Simulation summary

- VFe14Ge in Cmmm: r²SCAN magnetic moment 2.12 μB/atom
- Mg3NiSi3 in C2/m: r²SCAN bulk modulus 86 GPa
- Mn6Fe7 in I4/mmm: r²SCAN density 7.12 g/cm³, cohesive energy 3.98 eV/atom, states at Fermi level 0.703 per eV per atom
- Ta2NbAu2 in I4/mmm: r²SCAN magnetic moment 0.00 μB/atom